{"formula": "tetragonal CaYRhPd", "sg": "No. 99", "xc": "r²SCAN", "shortest Y–Rh distance [Å]": 2.89, "shortest Y–Pd distance [Å]": 2.97, "shortest Ca–Rh distance [Å]": 3.06}
{"formula": "Al12Si", "sg": "Im-3", "xc": "r²SCAN", "shortest Al–Si distance [Å]": 2.72}
{"formula": "tetragonal Pd7ZnSb2As2", "sg": "No. 139", "xc": "r²SCAN", "shortest Pd–As distance [Å]": 2.44, "shortest Pd–Sb distance [Å]": 2.69, "shortest Pd–Zn distance [Å]": 2.74}
{"formula": "monoclinic BaAl2", "sg": "No. 12", "xc": "r²SCAN", "shortest Al–Al bond length [Å]": 2.67, "shortest Ba–Al distance [Å]": 3.51}
{"formula": "monoclinic Sc3HfZr2N6", "sg": "No. 12", "xc": "r²SCAN", "shortest Hf–N distance [Å]": 2.24, "shortest Sc–N distance [Å]": 2.26, "shortest Zr–N distance [Å]": 2.27}
{"formula": "BiTeO4F", "sg": "C2/m", "xc": "r²SCAN", "shortest Te–O distance [Å]": 1.80, "shortest Bi–F distance [Å]": 2.22}
{"formula": "rhombohedral Na5Li3Br8", "sg": "No. 166", "xc": "r²SCAN", "shortest Li–Br distance [Å]": 2.82, "shortest Na–Br distance [Å]": 2.89}
{"formula": "orthorhombic Mg2ZrZn", "sg": "No. 51", "xc": "r²SCAN", "shortest Mg–Zn distance [Å]": 2.75, "shortest Mg–Mg bond length [Å]": 2.93, "shortest Zr–Zn distance [Å]": 2.94}
{"formula": "tetragonal Mn2MoGa", "sg": "No. 123", "xc": "r²SCAN", "shortest Mn–Mo distance [Å]": 2.66, "shortest Mn–Ga distance [Å]": 2.68}
{"formula": "tetragonal Sc2ZrNbO", "sg": "No. 123", "xc": "r²SCAN", "shortest Sc–O distance [Å]": 2.17, "shortest Zr–O distance [Å]": 2.31, "shortest Zr–Nb distance [Å]": 3.07}
{"formula": "monoclinic Ba7SrPd3", "sg": "No. 8", "xc": "r2SCAN+rVV10", "shortest Sr–Pd distance [Å]": 3.08, "shortest Ba–Pd distance [Å]": 3.10}
{"formula": "triclinic C8H9NO5S", "sg": "No. 2", "xc": "r2SCAN+rVV10", "shortest H–O distance [Å]": 0.98, "shortest C–H distance [Å]": 1.08, "shortest C–O distance [Å]": 1.22, "shortest C–N distance [Å]": 1.34, "shortest C–C bond length [Å]": 1.38, "shortest C–S distance [Å]": 1.75}